Calculated properties

HSE06 gives TlCuTiTe3 in P21/m a calculated VBM–CBM gap of 0.5 eV. r²SCAN gives Na3NbF7 (sodium niobium fluoride) in No. 8 a density-of-states mass of conduction electrons of 13 m_0, a CB effective density of states at 300 K of 1.2e+21 cm⁻³, a spacing of the two lowest conduction bands in the spin channel of the CBM of 1.63 eV, an exchange splitting between the conduction band minima of the two spin channels of 0.55 eV, a mh* of 36 m_0 and a mh* (DOS) of 16 m_0. r²SCAN+rVV10 shifted to the HSE06 gap gives RbPuSnCl6 (rubidium plutonium tin chloride) in No. 149 a refractive index perpendicular to the c axis at 589 nm of 1.75 and an index of refraction for c-polarized light (589 nm) of 1.70. r²SCAN+rVV10 predicts that C12H7BrN2O2S in No. 2 has an effective electron mass along a direction 7° from [010] of 3.8 m_0 and an electron effective mass along a of 6.6 m_0. r²SCAN predicts that intermetallic Y2CoNi3 in No. 166 has a volume of 15 A^3/atom. r²SCAN gives Ag2PdF4 (silver palladium fluoride) in No. 14 an Ag 4d orbital occupancy per atom of 9.9, a band center ε_4d − E_VBM of occupied Ag states of -1.47 eV, a Pd 4d orbital occupancy per atom of 8.4, a band center ε_4d − E_VBM of occupied Pd states of -2.14 eV, a F 2p orbital occupancy per atom of 5.6 and a band center ε_2p − E_VBM of occupied F states of -4.59 eV. r²SCAN predicts that CsMgAsO4·6H2O in F-43m has an As 4p orbital occupancy per atom of 1.2, a band center ε_4p − E_VBM of occupied As states of -3.67 eV, an O 2p orbital occupancy per atom of 5.1 and a band center ε_2p − E_VBM of occupied O states of -2.57 eV. r²SCAN gives painite (CaAl9ZrO18B) an average volume of calcium atoms by Bader partitioning of 12.6 Å³, an average volume of aluminum atoms by Bader partitioning of 3.2 Å³, an average volume of zirconium atoms by Bader partitioning of 9.3 Å³, an average volume of boron atoms by Bader partitioning of 1.5 Å³ and an average volume of oxygen atoms by Bader partitioning of 12.6 Å³. r²SCAN gives CoIrSi (cobalt iridium silicide) in No. 62 an E_f of -0.5 eV per atom. r²SCAN gives intermetallic MgTi2Al2 in No. 127 a resistivity × MFP, worst axis of 33.2 ×10⁻¹⁶ Ω m². r²SCAN predicts that intermetallic HfPd7Au4 in No. 2 has a resistivity × MFP, worst axis of 21.2 ×10⁻¹⁶ Ω m². r²SCAN+rVV10 gives KPuI6 (potassium plutonium iodide) in No. 148 a volume of 45 A^3/atom. r²SCAN+rVV10 predicts that C8H4CuN2O4 in Pnma has an E_f of -0.3 eV per atom. r²SCAN predicts that Na3Hg2RhO6 in C2/m has a Hg 5d orbital occupancy per atom of 9.9, a band center ε_5d − E_VBM of occupied Hg states of -5.63 eV, a Rh 4d orbital occupancy per atom of 6.7, a band center ε_4d − E_VBM of occupied Rh states of -3.79 eV, an O 2p orbital occupancy per atom of 5.0 and a band center ε_2p − E_VBM of occupied O states of -2.72 eV. r²SCAN+rVV10 predicts that C13H15NO3 in No. 2 has a C45 of 0.9 GPa, a C46 of -2.7 GPa and a C56 of -3.1 GPa. r²SCAN gives intermetallic Pd2Pt3Sn2 in No. 12 an ε″ (interband, 0.5 eV) of 52, an ε″ (interband, 0.75 eV) of 33, an ε″ (interband, 1 eV) of 27, an ε″ (interband, 1.25 eV) of 24, an ε″ (interband, 1.5 eV) of 22 and an ε″ (interband, 2 eV) of 19. r²SCAN gives La2SnS5 in Pbam a Pugh's ductility index (B/G) of 2.08, a compressional wave velocity of 5.03 km s⁻¹, a shear-wave speed cs of 2.72 km s⁻¹, a Debye velocity of 3.04 km s⁻¹, a TD of 319 K and an amorphous limit of the lattice thermal conductivity of 0.73 W m-1 K-1. r²SCAN+U predicts that RbCrSnO4 (rubidium chromium tin oxide) in No. 6 has a density-of-states mass of conduction electrons of 0.49 m_0, a CB effective density of states at 300 K of 8.7e+18 cm⁻³, a spacing of the two lowest conduction bands in the spin channel of the CBM of 0.63 eV, a mh* of 7.1 m_0, a mh* (DOS) of 15 m_0 and a hole effective density of states (Nv) at 300 K of 1.5e+21 cm⁻³. r²SCAN predicts that KCo2Se3 (potassium cobalt selenide) in No. 11 has a largest local spin moment inside an integration sphere of 2.14 μ_B. r²SCAN gives CaMnGe3 (calcium manganese germanide) in No. 194 an electric field gradient Vzz at Ca of 0.65 ×10²¹ V/m², an EFG asymmetry (Ca) of 0.00, a magnitude of the Ca quadrupole coupling constant of 0.637 MHz, a Ca NQR frequency ν_NQR (highest line) of 0.137 MHz, an electric field gradient Vzz at Mn of -2.12 ×10²¹ V/m² and an EFG asymmetry (Mn) of 0.00. r²SCAN+U gives KCrUO6 (potassium chromium uranium oxide) in No. 14 an antiferromagnetic-to-paramagnetic transition temperature of 9.3 K, a mean-field ordering temperature of 51 K and a Curie–Weiss temperature of 37 K. r²SCAN gives intermetallic Zr5Au3 in No. 123 a logarithmic derivative of the magnetic moment with respect to volume of 2.38 and a bulk modulus of elasticity of 128 GPa. r²SCAN+U predicts that TlInPuCl6 (thallium indium plutonium chloride) in No. 7 has a saturation magnetization of 0.17 T. r²SCAN predicts that Cu3Rh3Se8 (copper rhodium selenide) in No. 166 has an ε″ (interband, 0.5 eV) of 45, an ε″ (interband, 0.75 eV) of 19, an ε″ (interband, 1 eV) of 10, an ε″ (interband, 1.25 eV) of 11, an ε″ (interband, 1.5 eV) of 16 and an ε″ (interband, 2 eV) of 13. r²SCAN gives Sr3Pd2Zn2P4 in P-3m1 a modulus of rigidity of 40.7 GPa, a Young's modulus of elasticity of 104 GPa, a Poisson ratio of 0.27, a calculated density of 5.16 g/cc, a bulk modulus of elasticity of 75.4 GPa and a universal anisotropic index of 0.19. r²SCAN+rVV10 predicts that FrRb2I3 (francium rubidium iodide) in No. 164 has a me* of 0.35 m_0. r²SCAN gives CuV2O6 (copper vanadium oxide) in No. 2 an average volume of copper atoms by Bader partitioning of 9.8 Å³, an average volume of vanadium atoms by Bader partitioning of 7.1 Å³ and an average volume of oxygen atoms by Bader partitioning of 14.4 Å³. r²SCAN predicts that intermetallic Sc4HfIr5 in No. 123 has a density of states at the Fermi energy including spin-orbit interaction of 0.28 per eV per atom and a cohesive energy with SOC of 6.48 eV per atom. HSE06 predicts that C25H34O3 in No. 1 has a calculated VBM–CBM gap of 4.1 eV. r²SCAN gives intermetallic Ni4Zn9 in No. 217 a Ni 3d orbital occupancy per atom of 9.0, a barycentre of the filled part of the Ni 3d band referenced to the Fermi energy of -1.90 eV, a Zn 3d orbital occupancy per atom of 10 and a barycentre of the filled part of the Zn 3d band referenced to the Fermi energy of -7.68 eV. r²SCAN gives intermetallic Ag6Zn6Sn in No. 71 an Ag 4d orbital occupancy per atom of 9.9, a barycentre of the filled part of the Ag 4d band referenced to the Fermi energy of -5.18 eV, a Zn 3d orbital occupancy per atom of 10, a barycentre of the filled part of the Zn 3d band referenced to the Fermi energy of -7.88 eV, a Sn 5s orbital occupancy per atom of 1.8 and a barycentre of the filled part of the Sn 5s band referenced to the Fermi energy of -6.92 eV. r²SCAN gives La2NiN (lanthanum nickel nitride) in No. 63 a magnitude of the N quadrupole coupling constant of 0.491 MHz and a N NQR frequency ν_NQR (highest line) of 0.381 MHz.